According to r2SCAN, perovskite KZnF3 (+1.5% biaxial strain in the (001) plane) has a calculated density of 3.959 g/cm³, a mean NN distance of 2.198 angstrom, a minimum first-shell distance around Zn of 2.004 angstrom, a longest Zn bond length in the first coordination shell of 2.055 angstrom and a relative change in the (001) interplanar spacing of -1.042 %. In experiments on unstrained KZnF3 (cubic perovskite, Pm-3m), the density is 4.024 g/cm³ (295 K, X-ray density). At the r2SCAN level, Al [I4/mmm] shows a calculated density of 2.751 g/cm³, a mean NN distance of 2.789 angstrom, a unit-cell parameter a of 3.414 angstrom, a length of lattice vector c of 2.796 angstrom and an Al-site bond length averaged over the 10 nearest neighbours of 2.791 angstrom. Experimentally, Al (Fm-3m) has a density of 2707 kg/m³, or 2.707 g/cm³ (293 K). According to r2SCAN, tetragonal TiVC2 [#123] has a calculated density of 5.361 g/cm³, a mean NN distance of 2.108 angstrom, a mean nearest-neighbour (NN) distance of titanium for a coordination number of 6 of 2.119 angstrom and a mean nearest-neighbour (NN) distance of vanadium for a coordination number of 6 of 2.119 angstrom. According to r2SCAN, rhombohedral ScAu2Ga4 [#166] has a calculated density of 9.499 g/cm³, a mean NN distance of 2.639 angstrom, a unit-cell parameter a of 4.350 angstrom, a length of lattice vector c of 22.97 angstrom and an Au-site bond length averaged over the 11 nearest neighbours of 2.869 angstrom. At the HSE06 level, monoclinic BaSrBiSbO6 [#8] shows a calculated density of 7.133 g/cm³, a mean NN distance of 2.146 angstrom, a unit-cell parameter a of 10.28 angstrom, a b-axis length of 5.976 angstrom, a length of lattice vector c of 6.023 angstrom and a β (conventional cell) of 124.9 °. At the r2SCAN level, BaZnInSn [R3m] shows a calculated density of 5.965 g/cm³, a mean NN distance of 3.001 angstrom, a unit-cell parameter a of 4.697 angstrom, a length of lattice vector c of 19.07 angstrom and a Zn-site bond length averaged over the 6 nearest neighbours of 3.087 angstrom. At the r2SCAN level, tetragonal GeSi6C7 [#119] shows a calculated density of 3.657 g/cm³, a mean NN distance of 1.894 angstrom, a unit-cell parameter a of 3.102 angstrom, a length of lattice vector c of 30.69 angstrom and a Ge-site bond length averaged over the 4 nearest neighbours of 1.953 angstrom. At the r2SCAN level, Hf4InC2As [P-6m2] shows a calculated density of 11.51 g/cm³, a mean NN distance of 2.453 angstrom, a unit-cell parameter a of 3.369 angstrom, a length of lattice vector c of 13.62 angstrom and an In-site bond length averaged over the 12 nearest neighbours of 3.253 angstrom. According to r2SCAN, tetragonal Li4Hf2ZnIn5 [#139] has a calculated density of 7.592 g/cm³, a mean NN distance of 2.850 angstrom, a unit-cell parameter a of 4.573 angstrom, a length of lattice vector c of 21.43 angstrom, a mean nearest-neighbour (NN) distance of zinc for a coordination number of 8 of 2.765 angstrom and a mean nearest-neighbour (NN) distance of indium for a coordination number of 8 of 2.934 angstrom. According to r2SCAN, α-Sn [Fd-3m] (-1.2% biaxial strain in the (001) plane) has a calculated density of 5.639 g/cm³, a mean NN distance of 2.832 angstrom, a minimum first-shell distance around Sn of 2.832 angstrom, a longest Sn bond length in the first coordination shell of 2.832 angstrom and a relative change in the (001) interplanar spacing of 1.109 %. As measured, unstrained Sn (grey, diamond, Fd-3m) has a density of 5.75 g/cm³ (298 K). According to r2SCAN, tetragonal LaFeIrSi2 [#119] has a calculated density of 8.635 g/cm³, a mean NN distance of 2.521 angstrom, a unit-cell parameter a of 4.100 angstrom, a length of lattice vector c of 10.14 angstrom and an Ir-site bond length averaged over the 4 nearest neighbours of 2.347 angstrom. According to r2SCAN, cubic KBaV2O6 [#225] has a calculated density of 5.416 g/cm³, a mean NN distance of 2.088 angstrom, a unit-cell parameter a of 7.714 angstrom and a V-site bond length averaged over the 6 nearest neighbours of 1.928 angstrom. According to r2SCAN, hexagonal AuZn3 [#194] has a calculated density of 11.03 g/cm³, a mean NN distance of 2.723 angstrom, a unit-cell parameter a of 5.572 angstrom, a length of lattice vector c of 4.403 angstrom and an Au-site bond length averaged over the 12 nearest neighbours of 2.760 angstrom. According to r2SCAN, cubic Pt7Ag [#225] has a calculated density of 19.82 g/cm³, a mean NN distance of 2.794 angstrom, a unit-cell parameter a of 7.904 angstrom and an Ag-site bond length averaged over the 12 nearest neighbours of 2.794 angstrom. At the r2SCAN level, CsRbCd2P2 [P-3m1] shows a calculated density of 4.444 g/cm³, a mean NN distance of 2.962 angstrom, a unit-cell parameter a of 4.427 angstrom, a length of lattice vector c of 11.12 angstrom and a Rb-site bond length averaged over the 12 nearest neighbours of 3.694 angstrom. According to r2SCAN, Ti3TaN2 [Imm2] has a calculated density of 7.637 g/cm³, a mean NN distance of 2.052 angstrom, a unit-cell parameter a of 4.112 angstrom, a b-axis length of 4.256 angstrom, a length of lattice vector c of 8.760 angstrom and a Ta-site bond length averaged over the 3 nearest neighbours of 2.116 angstrom.